Calculated properties

Compound, Symmetry, Functional, Result
Cr2NiTe6, P-31m, r2SCAN+rVV10, Te 5p PDOS per atom integrated over occupied states 4.3; EF-referenced center of mass of the occupied Te 5p partial DOS -2.81 eV
VLiTeO6, P-31c, r²SCAN, V 3d PDOS per atom integrated over occupied states 2.8; normalized first moment of the occupied V 3d projected density of states about the VBM -3.24 eV; Te 5s PDOS per atom integrated over occupied states 0.7; normalized first moment of the occupied Te 5s projected density of states about the VBM -8.85 eV; Te 5p PDOS per atom integrated over occupied states 1.2; normalized first moment of the occupied Te 5p projected density of states about the VBM -5.09 eV
Ga3Ni2Gd, P6/mmm, r²SCAN, Ga 4s PDOS per atom integrated over occupied states 1.0; EF-referenced center of mass of the occupied Ga 4s partial DOS -7.18 eV; Ga 4p PDOS per atom integrated over occupied states 2.4; EF-referenced center of mass of the occupied Ga 4p partial DOS -3.68 eV
ScFeRu2C, P4/mmm, r²SCAN, C 2p PDOS per atom integrated over occupied states 3.3; EF-referenced center of mass of the occupied C 2p partial DOS -5.61 eV
Zn11YSi, C2/m, r²SCAN, Y 4d PDOS per atom integrated over occupied states 3.1; EF-referenced center of mass of the occupied Y 4d partial DOS -2.50 eV; Zn 3d PDOS per atom integrated over occupied states 10; EF-referenced center of mass of the occupied Zn 3d partial DOS -8.05 eV; Si 3p PDOS per atom integrated over occupied states 3.9; EF-referenced center of mass of the occupied Si 3p partial DOS -4.56 eV
GaAu2Ge, R3m, r²SCAN, Au 5d PDOS per atom integrated over occupied states 9.6; EF-referenced center of mass of the occupied Au 5d partial DOS -5.04 eV; Ga 4s PDOS per atom integrated over occupied states 1.5; EF-referenced center of mass of the occupied Ga 4s partial DOS -6.18 eV; Ga 4p PDOS per atom integrated over occupied states 2.0; EF-referenced center of mass of the occupied Ga 4p partial DOS -4.32 eV
Ga6Ni4Y, P-6m2, r²SCAN, Ga 4p PDOS per atom integrated over occupied states 2.2; EF-referenced center of mass of the occupied Ga 4p partial DOS -4.09 eV
Mo3NdCs3O12, Pnma, r²SCAN, O 2p PDOS per atom integrated over occupied states 4.8; normalized first moment of the occupied O 2p projected density of states about the VBM -1.70 eV